{"formula": "Mo3V2H", "sg": "I-4m2", "xc": "DFT (r2SCAN)", "volumetric mass density [g/cm3]": 8.52, "decomposition energy (negative if stable) [meV atom⁻¹]": 47, "density of states at the Fermi energy [per eV per atom]": 0.45}
{"formula": "magnesium cobaltite(3 3 1) slab", "sg": "Fd-3m", "case": "no spin", "xc": "DFT (r2SCAN)", "remark": "may be polar", "E_surf [J m-2]": 2.41}
{"formula": "Ta2SrSi4O14", "sg": "Pc", "xc": "DFT (r2SCAN)", "heat of formation [eV per atom]": -3.12}
{"formula": "scandium orthoaluminate", "sg": "Pbcn", "lab value": "ScAlO3 (perovskite, Pnma): longitudinal speed of sound = 10.08 km/s (isotropic aggregate), transverse speed of sound = 5.72 km/s (isotropic aggregate value)", "xc": "r2SCAN, from the elastic constants", "polycrystalline P-wave velocity V_P [km s⁻¹]": 8.46, "transverse elastic wave velocity v_t of the polycrystalline material [km s⁻¹]": 4.47, "elastic Debye temperature [K]": 646}